Computed values

1. Cu2Al5 [No. 166], neutral Al on the Cu site (AlCu), 49-atom cell, Al-rich: r2SCAN (remark: doubtful) ΔE_f 0.1 eV
2. K2CdGeSe4 [I-4]: PBEsol average electron effective mass 0.26 m_0
3. Pt2AgSe4 [No. 10], neutral Ag monovacancy (VAg), 28-atom cell, from the pure elements: PBEsol ΔE_f 0.7 eV
4. BaYBSe4 [No. 11], Cl substituting for Se (ClSe) (site 1 of 3), 1 in 16: optB88-vdW (remark: doubtful: it includes the strain energy of another functional's geometry) substitution energy E_sub -0.5 eV
5. CaV2O5 [No. 59]: LDA+U (remark: not the ground state) maximum site-projected spin moment 1.000 Bohr magnetons
6. MgI2 [No. 166], 2D slab, 1 layer: r2SCAN+D3(BJ) cleaving energy 0.2 J/m2
7. Nb4Ga2BC [P-31m]: BEEF-vdW volume 15 Å³/atom
8. PtCu4Ga [No. 164], (11-20) face, 6.2 Å film: PBEsol electron work function 4.9 eV
9. PdAg4Sn [C2/m]: SevenNet-0 (machine-learned potential) E_f -0.1 eV atom⁻¹
10. Sr2Pd3Ge [No. 166]: MVS density of states within about 0.4 eV of the Fermi energy 0.399 states/eV per atom
11. V3S4 [No. 12]: HSE06 magnetic moment per atom 0.3 Bohr magnetons per atom
12. Cs3GeF7 [P4/mbm], Ga substituting for Ge, 1 in 4: HISS theoretical width of the largest electronic gap close to E_F 7.994 eV, theoretical HOMO-LUMO gap 0.000 eV, total spin moment per cell 1 Bohr magnetons, maximum site-projected spin moment 0.238 Bohr magnetons
13. MnFeNi6 [P4/mmm], Co substituting for Ni (next to 2 Fe, 2 Mn and 8 Ni), 1 in 24: PBEsol density of states within about 0.4 eV of the Fermi energy 0.896 states/eV per atom, spin polarisation of the electronic states near the Fermi level -13.20 %, total spin moment per cell 39.48 Bohr magnetons, maximum site-projected spin moment 3.192 Bohr magnetons
14. CrSeBr [No. 59], 2D slab, 2 layers: HSE06 theoretical electronic band gap 1.1 eV
15. Y2Ni3Cu [No. 194], (10-10) face, 8.8 Å film: N12 (remark: doubtful: it includes the strain energy of another functional's geometry) E_surf 1.5 J/m2
16. Bi2STeI2, neutral S-on-Te antisite in a sheet, 36-atom cell, from the pure elements: MS-B86bl (remark: doubtful: it includes the strain energy of another functional's geometry) ΔE_f -0.1 eV
17. Hf3PtS8 [P2/m]: HSE06+D3(BJ) theoretical E_g^dir 1.999 eV, directionally averaged hole effective mass (harmonic mean) 0.557 m_0
18. alpha-Po, (311) face, 8.0 Å film: r2SCAN density of states within about 0.2 eV of the Fermi energy 0.326 states/eV per atom
19. La2Ag4InGa3 [P-4m2], Sn substituting for In, 1 in 4: HISS density of states within about 0.4 eV of the Fermi energy 0.457 states/eV per atom
20. CaHf2Ir2 [No. 139], (100) face, 6.6 Å film: PBEsol electron work function 3.8 eV
21. GaAlNAs [No. 31]: r2SCAN volume 16 Å³/atom
22. ordered Ta1.5Nb0.5Mo [No. 123], (110) face, 9.1 Å film: SG4 electron work function 4.6 eV
23. YHOSe [P21/m]: PBEsol E_f -2.0 eV atom⁻¹
24. LaBi2Sb2 [No. 63], (010) face, 13.7 Å film: PBEsol E_surf 0.3 J/m2
25. Pd3NiSb8 [R-3], neutral C interstitial, 24-atom cell, from the pure elements: r2SCAN+SOC (remark: doubtful: it includes the strain energy of another functional's geometry) ΔE_f 3.5 eV
26. Ba4Rh2Ag [No. 122], Pt substituting for Ag (PtAg), 1 in 4: SevenNet-0 (machine-learned potential) substitution energy E_sub -0.7 eV
27. Fe3Ni [No. 71], (010) face, 9.8 Å film: PBEsol+DMFT largest long-lived d-shell local moment in the paramagnetic state 2.481 Bohr magnetons, largest instantaneous d-electron local moment 2.727 Bohr magnetons
28. WMoSi2 [P4mm], (110) surface, 13.4 Å film: MS-PBEl electron work function 4.4 eV
29. UPt2Si2 [No. 69]: r2SCAN (remark: doubtful: it relaxed to a cell whose proportions differ from the given one's by over 8%) maximum site-projected spin moment 2.379 Bohr magnetons; vs measured: UPt2Si2 (P4/nmm): ordered moment = 1.67 μB (for U)
30. Zr3Fe2Ir [No. 123], (110) face, 6.8 Å film: PBEsol electron work function 4.2 eV
31. YCuS2 [No. 19], Sb substituting for S (SbS) (site 1 of 2), 1 in 16: HSE06 theoretical width of the largest electronic gap close to E_F 0.951 eV, theoretical HOMO-LUMO gap 0.000 eV
32. TaNbN [No. 164], (10-10) face, 10.7 Å film: HSE06 density of states within about 0.2 eV of the Fermi energy 0.504 states/eV per atom